DFT results

When the magnesium tin oxide Mg2Sn3O8 (C2/m) is calculated with HSE (remark: doubtful), the hole effective mass mh* harmonically averaged over directions is 3.020 m₀.